Computed values

When the etch step (*Ge)3GeCl + HF(g) → (*Ge)2GeClF + *GeH (HF breaking the Ge-Ge back bond) on Ge(111) with every top Ge atom bearing a single H (1.25 nm² cell) is calculated with r2SCAN+rVV10, the Ge-F distance at the transition state (a bond that the reaction forms) is 1.99 Å, the Ge-H distance at the transition state (a bond that the reaction forms) is 1.75 Å, the F-H distance at the transition state (a bond that the reaction breaks) is 1.17 Å, the Ge-Ge distance at the transition state (a bond that the reaction breaks) is 3.09 Å and the lower bound on the transition state's imaginary frequency is 725 cm-1.

When an N atom (bonded to 2 C and Ta, and to Si of the surface; one of 2 alike) of intact adsorbed Ta(NMe2)5 on amorphous SiO2 after drying, with 1.4 free OH/nm² and exposed, strained Si centers (coverage 0.69 per nm²) is calculated with PBEsol ΔSCF on r2SCAN+rVV10 geometries (remark: its lab check passed, but had no case like this; one small patch, and a learned potential made the glass; the surface is metastable, as it has a lower form; at best metastable, as a reacted form is lower), the core-level N 1s binding energy (from the vacuum level of the adsorbate-free surface, calibrated to one measured line) is 404.57 eV.